First-principles data

BaAlSnH, (11-20) film, about 11 Å thick (on the ordered crystal's own axes), with I for the outermost H; HISS; computed band gap: 0.9 eV